DFT results

RPBE//r²SCAN+rVV10 predicts that the reaction O-H* + MgCp2 → O-Mg(C5H5)* + CpH (first ligand exchange) on monoclinic HfO₂(001) ALD starting surface with 7.6 bridging hydroxyls (OH) per nm² (1.06 nm² cell) (remark: r2SCAN+rVV10 missed its lab check on barriers; a higher saddle may lie on the way; the path ends above the lowest product, and the step's own rise may be far lower) has a maximum uphill energy along the full pathway through desorption, from any state to any later one of 0.90 eV.
HSE06-D3(BJ)//r²SCAN+rVV10 with a ωB97M-V cluster correction predicts that the reaction CH3(g) + H* → CH4(g) (abstraction by a radical) at a surface Ge atom on H-covered Ge(111) (1.25 nm² cell) (remark: r2SCAN+rVV10 missed its lab check on barriers; its electronic state is in doubt; no saddle was found) has a maximum uphill energy along the full pathway through desorption, from any state to any later one of 0.11 eV.
RPBE on rescaled rev-vdW-DF2 geometries predicts that boron diffusion from below toward the Ru(10-11) surface (1.5 B atoms/nm², from its most stable site 2.15 to 4.3 Å deep to that up to 2.15 Å deep) (remark: not checked against measurements) has an effective barrier for the overall process, ZPE not included of 1.59 eV.
BEEF-vdW on rescaled rev-vdW-DF2 geometries predicts that outward hopping of H atoms at the stepped (211) facet of Rh (the most weakly bound atom of an adsorbed layer of 9.9 H atoms/nm² (7 per cell), with the others left on the surface, from its most stable site 2.15 to 4.3 Å deep to that up to 2.15 Å deep) (remark: not checked against measurements) has an effective barrier for the overall process, ZPE not included of 0.33 eV.
HSE06-D3(BJ)//r²SCAN+rVV10 predicts that the ligand transfer F* + AlH(CH3)2 → H* + AlF(CH3)2, which hands H to a top Ga atom (originally bonded to 3 F and 2 O) on fluorinated β-Ga2O3(010), with 11.6 F per nm² (1.37 nm² cell) (remark: r2SCAN+rVV10 missed its lab check on barriers; a lower path may exist; a more strongly bound state lies off this path; the surface is metastable, as it has a lower form) has an effective activation energy Ea,eff (largest uphill climb from any state to a later one, desorption included) of 1.46 eV.
r²SCAN+rVV10 gives the reaction O-H* + InMe3 → O-InMe2* + CH4 (first ligand exchange) on hydroxylated (111) surface of bixbyite-type In₂O₃, bearing 3.4 bridging OH groups per square nanometre (1.78 nm² cell) (remark: this method missed its lab check on barriers; the path ends above the lowest product, and the step's own rise may be far lower) a maximum uphill energy along the full pathway through desorption, from any state to any later one of 0.79 eV.
HSE06-D3(BJ)//r²SCAN+rVV10 gives the ligand transfer F* + AlCl(CH3)2 → CH3* + AlFCl(CH3), which hands CH3 to a top Sc atom (originally bonded to 6 F) on ScF3(100) at its sixfold site (1.62 nm² cell) (remark: r2SCAN+rVV10 missed its lab check on barriers; a higher saddle may lie on the way; a more strongly bound state lies off this path) an effective activation energy Ea,eff (largest uphill climb from any state to a later one, desorption included) of 2.90 eV.
rev-vdW-DF2//r²SCAN+rVV10 predicts that the reaction O-Y(MeCp)2* + H2O → O-Y(MeCp)(OH)* + MeCpH (co-reactant's ligand exchange; following O-H* + Y(MeCp)3 → O-Y(MeCp)2* + MeCpH; the grafted Y is bonded to one O and one OH of the surface) on (101) face of α-cristobalite (SiO₂) bearing 4.9 single silanols (≡Si–OH) per square nanometre (1.63 nm² cell) (remark: r2SCAN+rVV10 missed its lab check on barriers; the path ends above the lowest product, and the step's own rise may be far lower) has a maximum rise in energy from any state to a later one on the full reaction and desorption profile of 1.61 eV.
rev-vdW-DF2 gives hydrogen diffusion from below toward the Mo(100) surface (1.3 H atoms/nm², from its most stable site up to 2.15 Å deep to that on the surface) (remark: this method missed its lab check) an effective barrier for the overall process, ZPE not included of 0.11 eV.
r²SCAN+rVV10 gives the etch step *Pd + *Br → PdBr(g) (the Pd is an adatom, and takes Br from the terrace) on Pd(111) with a terrace Br coverage of 1.0 nm⁻² (1.05 nm² cell) (remark: not checked against measurements; a higher saddle may lie on the way; r2SCAN+rVV10's magnetism here may be an artefact; the open-shell product is less sure) an effective activation energy Ea,eff (largest uphill climb from any state to a later one, desorption included) of 3.61 eV.
rev-vdW-DF2//r²SCAN+rVV10 gives the ligand transfer F* + Al(CH3)3 → CH3* + AlF(CH3)2, which hands CH3 to a top Al atom (originally bonded to 5 F) on amorphous AlF3 (1.39 nm² cell) (remark: r2SCAN+rVV10 missed its lab check on barriers; a higher saddle may lie on the way; a more strongly bound state lies off this path; one site of one small amorphous model) an effective activation energy Ea,eff (largest uphill climb from any state to a later one, desorption included) of 1.08 eV.
r²SCAN+rVV10 predicts that the ligand transfer F* + AlCl(CH3)2 → CH3* + AlFCl(CH3), which hands CH3 to the added Zr atom (originally bonded to 6 F) on β-ZrF4(100) with one added ZrF4 unit (1.54 nm² cell) (remark: this method missed its lab check on barriers; a higher saddle may lie on the way; a lower path may exist; a surface atom is also pulled from its site; the product has a lower form) has an effective activation energy Ea,eff (largest uphill climb from any state to a later one, desorption included) of 3.04 eV.
RPBE//r²SCAN+rVV10 gives the reaction O-H* + AlEt3 → O-AlEt2* + C2H6 (first ligand exchange) on hydroxylated monoclinic ZrO2(001), with 7.5 bridging OH per nm² (1.07 nm² cell) (remark: r2SCAN+rVV10 missed its lab check on barriers; the path ends above the lowest product, and the step's own rise may be far lower) a maximum uphill energy along the full pathway through desorption, from any state to any later one of 0.35 eV.
RPBE on rescaled rev-vdW-DF2 geometries predicts that outward hopping of N atoms at the stepped (211) facet of Ir (the most weakly bound atom of an adsorbed layer of 5.5 N atoms/nm² (4 per cell), with the others left on the surface, from its most stable site 2.15 to 4.3 Å deep to that up to 2.15 Å deep) (remark: not checked against measurements) has an effective barrier for the overall process, ZPE not included of 1.57 eV.
BEEF-vdW on rescaled rev-vdW-DF2 geometries predicts that outward diffusion of C at the Si/Ti-terminated TiSi(210) surface (axes b < c < a, 1.0 C atoms/nm², from its most stable site 2.15 to 4.3 Å deep to that up to 2.15 Å deep) (remark: not checked against measurements) has an effective barrier for the overall process, ZPE not included of 1.42 eV.
r²SCAN+rVV10 on rescaled rev-vdW-DF2 geometries predicts that outdiffusion of atomic oxygen at the aluminum/cobalt-terminated CoAl(110) surface (the most weakly bound atom of an adsorbed layer of 4.4 O atoms/nm² (3 per cell), with the others left on the surface, from its most stable site up to 2.15 Å deep to that on the surface) (remark: not checked against measurements; the slab may have a lower magnetic state; a lower route may have been missed; the saddle leads to a state with another adatom moved) has an effective barrier for the overall process, ZPE not included of 0.69 eV.